Calculated properties

compound	case	theory	remark	result
silicon (111) terminated atop every surface silicon atom by hydrogen, with 5.2 hydrogen per nm² exchanged for fluorine	one impact of a neutral 25 eV Ar atom, θ = 0° from the surface normal, impact parameter b = 1.28 Å (F, height 1.6 Å) and 1.25 Å (Si, depth 0.1 Å), T_slab = 0 K, depth = 0 at the topmost host atom, negative above	r2SCAN molecular dynamics	one trajectory, not a mean	kinetic energy of the projectile at t = 1.2 fs 25.01 eV; kinetic energy of the projectile at t = 7.1 fs 24.91 eV; kinetic energy of the projectile at t = 13 fs 23.92 eV; kinetic energy of the projectile at t = 19 fs 20.15 eV; kinetic energy of the projectile at t = 21.5 fs 18.41 eV; kinetic energy of the projectile at t = 25.5 fs 17.06 eV
β-Si₃N₄(0001) with NH₂ and NH coverages of 6.0 and 6.0 nm⁻²	one impact of a neutral 25 eV Ar atom, along the surface normal, aiming point 0.1 Å from the uppermost Si atom, trajectory missing H 0.9 Å above the top by 0.52 Å and N at the top by 0.98 Å, 0 K slab, depth d > 0 below the host's highest atom, d < 0 above it	r2SCAN molecular dynamics	one trajectory, not a mean	kinetic energy of the projectile at t = 44.5 fs 4.21 eV; kinetic energy of the projectile at t = 46.9 fs 2.87 eV; kinetic energy of the projectile at t = 87.7 fs 2.90 eV; kinetic energy of the projectile at t = 118.4 fs 3.46 eV; kinetic energy of the projectile at t = 133.1 fs 3.50 eV; kinetic energy of the projectile at t = 163.2 fs 3.52 eV
non-crystalline SiO₂ with F, in reconstructed form	one impact of a neutral 25 eV Xe atom, incidence along the surface normal, impact parameter 0.56 Å with respect to F at 1.4 Å depth and 0.92 Å with respect to Si at 2.3 Å depth, surface temperature 0 K, depth counted downward from the top host atom	r2SCAN molecular dynamics	the total energy wasn't well conserved; one trajectory, not a mean; a learned potential made the glass	kinetic energy of the projectile at t = 85 fs 5.22 eV; kinetic energy of the projectile at t = 191.8 fs 0.06 eV; kinetic energy of the projectile at t = 317.8 fs 1.53 eV; kinetic energy of the projectile at t = 473.8 fs 1.84 eV; kinetic energy of the projectile at t = 590.8 fs 1.86 eV